First-principles data

Within r²SCAN+SOC, a neutral Al-on-Ru antisite defect (site 1 of 2) in Ru3RhAl4 in I4/mmm (40-atom supercell, elemental reference states) is found to have a formation energy of 0.27 eV.
A neutral Zn-on-Au antisite defect (5-fold site) in Ca3Au4Zn7 in P-1 (28-atom supercell, elemental reference states) was studied in r2SCAN, where its formation energy equals 0.99 eV.
Within HSE06, a neutral Au-on-Pt antisite defect in PtAu in P4/nmm (36-atom supercell, Au-rich conditions) (remark: doubtful: it includes the strain energy of another functional's geometry) is found to have a formation energy of 0.06 eV.
Within r2SCAN, a neutral Al-on-Sb antisite defect (next to 4 Al) in GaAl7As4Sb4 in R3 (32-atom supercell, elemental reference states) is found to have a formation energy of 2.15 eV.
The neutral Si vacancy (site 1 of 10) in SnSi10C in Pm (48-atom supercell, elemental reference states) was studied in PBEsol, where its formation energy equals 2.29 eV.
A neutral Pd-on-Sc antisite (14-fold site) in Sc4PdAu2Ga in R-3m (32-atom cell, from the pure elements) was studied in r²SCAN+SOC (remark: doubtful: it includes the strain energy of another functional's geometry), where its formation energy equals 0.35 eV.
The neutral Se vacancy in SbSeCl in P21/m (24-atom supercell, elemental reference states) was studied in rev-vdW-DF2 (remark: doubtful: it includes the strain energy of another functional's geometry), where its formation energy equals 1.17 eV.
The neutral Pd vacancy (site 3 of 3) in Ca4RhPd3 in P4/mmm (32-atom supercell, elemental reference states) was studied in r2SCAN, where its formation energy equals 0.96 eV.